Computed values

Within r2SCAN, a neutral Sc-on-Sr antisite in BaSr2Sc2O6 [I4/mmm] (33-atom cell) is found to have a greatest distance moved by any host atom of 0.819 angstrom.

Within r2SCAN, a neutral F_i center in NaO [Cmce] (32-atom supercell) is found to have a greatest distance moved by any host atom of 0.348 angstrom.

A neutral V_Si center (site 4 of 7) in SnSi7C2 [Cm] (30-atom supercell) was studied in r2SCAN, where its greatest distance moved by any host atom equals 0.447 angstrom.

Within r2SCAN, a neutral V_O center (5-fold site) in Sr6NbO8 [Fm-3m] (30-atom supercell) is found to have a greatest distance moved by any host atom of 0.123 angstrom.

Within r2SCAN, a neutral C_i center in Re4Al11 [P-1] (30-atom supercell) is found to have a greatest distance moved by any host atom of 0.297 angstrom.

Within r2SCAN, a neutral B_i center in V5B2Ge [I4/mcm] (32-atom supercell) is found to have a greatest distance moved by any host atom of 0.287 angstrom.

A neutral As_i center in InAl7P4As4 [Pm] (32-atom supercell) was studied in r2SCAN, where its greatest distance moved by any host atom equals 1.307 angstrom.

Within r2SCAN, a neutral Ge_i center in Ca3PdGe3 [Cmcm] (28-atom supercell) (remark: doubtful: a label or description may not fit the structure that was computed) is found to have a greatest distance moved by any host atom of 1.553 angstrom.

A neutral N_i center in PdZn3 [C2/m] (32-atom supercell) was studied in r2SCAN, where its greatest distance moved by any host atom equals 0.181 angstrom.

A neutral Ca interstitial in CaRuO4 [I41/amd] (48-atom cell) was studied in HSE06, where its greatest distance moved by any host atom equals 0.385 angstrom.

A neutral O_i center in Ca2Ir4NiP3 [P-4m2] (30-atom supercell) was studied in r2SCAN, where its greatest distance moved by any host atom equals 0.117 angstrom.

Within r2SCAN, a neutral S interstitial in In2S5 [Cc] (28-atom cell) is found to have a greatest distance moved by any host atom of 0.371 angstrom.

A neutral V_O center in SrPtPoO6 [P312] (27-atom supercell) was studied in r2SCAN, where its greatest distance moved by any host atom equals 0.208 angstrom.

A neutral C interstitial in VTiCN [R3m] (32-atom cell) was studied in r2SCAN, where its greatest distance moved by any host atom equals 0.551 angstrom.

A neutral Hf_i center in Hf2ZrS4Se2 [P3m1] (36-atom supercell) was studied in r2SCAN+D3(BJ), where its greatest distance moved by any host atom equals 2.834 angstrom.

A neutral Al_i center in Ga3Al3P4As2 [Pm] (24-atom supercell) was studied in r2SCAN, where its greatest distance moved by any host atom equals 2.421 angstrom.